Q: What does B2GP-PLYP-D3(BJ)//ωB97X-D3(BJ) give for the gas-phase electron-impact dissociative ionization YCl$_{2}$ + e⁻ → Cl⁺ + YCl + 2e⁻ (remark: not checked against measurements)?
A: The thermochemical threshold at 0 K is 17.83 eV.

Q: What does r2SCAN-D4//ωB97X-D3(BJ) give for the gas-phase dissociative ionization e⁻ + triaz → (CH3)2CHNNN + iPr⁺ + 2 e⁻ (parent molecule: the neutral radical of the 1,3-diisopropyltriazenido ligand) (remark: not checked against measurements)?
A: The thermochemical threshold at 0 K is 7.96 eV.

Task: estimate the B2GP-PLYP-D3(BJ)//ωB97X-D3(BJ) result for the gas-phase dissociative electron attachment e⁻ + Mg(NMe2)(OH) → Mg(OH)⁻ + NMe2 (remark: not checked against measurements).
Answer: thermochemical threshold at 0 K 1.79 eV

Task: estimate the r2SCAN-D4//ωB97X-D3(BJ) result for the gas-phase dissociative ionization e⁻ + Sb(SiH3)3 → Sb(SiH3)2⁺ + SiH3 + 2 e⁻ (remark: not checked against measurements).
Answer: thermochemical threshold at 0 K 10.50 eV

Task: estimate the PBE0-D3(BJ)//ωB97X-D3(BJ) result for the gas-phase dissociative electron attachment e⁻ + MgCl(SMe) → MgCl⁻ + SMe (remark: not checked against measurements).
Answer: thermochemical threshold at 0 K 1.53 eV

Task: estimate the PBE0-D3(BJ)//ωB97X-D3(BJ) result for the reaction GeHI$_{2}$(g) + e⁻ → GeI$_{2}$⁻(g) + H(g) (remark: not checked against measurements).
Answer: thermochemical threshold at 0 K -0.42 eV

Q: What does B2GP-PLYP-D3(BJ)//ωB97X-D3(BJ) give for the reaction PS$_{2}$(g) + e⁻ → PS⁻(g) + S(g) (remark: not checked against measurements)?
A: The thermochemical threshold at 0 K is 1.64 eV.

Task: estimate the ωB97M-V//ωB97X-D3(BJ) result for the gas-phase dissociative ionization e⁻ + Co(MeCp)(CO) → Co(CO) + MeCp⁺ + 2 e⁻ (remark: not checked against measurements; spin-contaminated; a ground state's spin is unsure).
Answer: thermochemical threshold at 0 K 11.74 eV

Q: What does ωB97M-V//ωB97X-D3(BJ) give for the gas-phase ion-pair formation e⁻ + HfH(NMe2) → Hf(NMe2)⁺ + H⁻ + e⁻ (remark: not checked against measurements; the spin-orbit correction may lower a closed shell slightly too much)?
A: The thermochemical threshold at 0 K is 8.03 eV.

Task: estimate the ωB97M-V//ωB97X-D3(BJ) result for the reaction RuOBr$_{3}$(g) + e⁻ → RuOBr$_{2}$⁻(g) + Br(g) (remark: not checked against measurements).
Answer: thermochemical threshold at 0 K -1.52 eV

Task: estimate the ωB97M-V//ωB97X-D3(BJ) result for the gas-phase dissociative electron attachment e⁻ + MoCp(OMe)2 → MoCp(OMe) + OCH3⁻ (remark: not checked against measurements).
Answer: thermochemical threshold at 0 K 1.80 eV

Task: estimate the ωB97M-V//ωB97X-D3(BJ) result for the gas-phase dissociative ionization e⁻ + Ru(EtCp)(dmpd) → Ru(dmpd) + EtCp⁺ + 2 e⁻ (dmpd: 2,4-dimethylpentadienyl) (remark: not checked against measurements; a ground state's spin is unsure).
Answer: thermochemical threshold at 0 K 13.31 eV

Task: estimate the B2GP-PLYP-D3(BJ)//ωB97X-D3(BJ) result for the gas-phase dissociative ionization e⁻ + SiF3(dmae) → SiF2(dmae) + F⁺ + 2 e⁻ (dmae: 2-dimethylaminoethoxo) (remark: not checked against measurements).
Answer: thermochemical threshold at 0 K 24.17 eV

Q: What does r2SCAN-D4//ωB97X-D3(BJ) give for the gas-phase ion-pair formation e⁻ + P(vinyl) → P⁻ + C2H3⁺ + e⁻ (remark: not checked against measurements)?
A: The thermochemical threshold at 0 K is 11.47 eV.

Task: estimate the CCSD(T)//ωB97X-D3(BJ) result for the gas-phase dissociative electron attachment e⁻ + SiH(NHMe) → SiH⁻ + NHMe (remark: not checked against measurements).
Answer: thermochemical threshold at 0 K 3.08 eV

Q: What does ωB97M-V//ωB97X-D3(BJ) give for the gas-phase ion-pair formation e⁻ + SnMe3(OSiH3) → SnMe2(OSiH3)⁺ + CH3⁻ + e⁻ (remark: not checked against measurements)?
A: The thermochemical threshold at 0 K is 9.62 eV.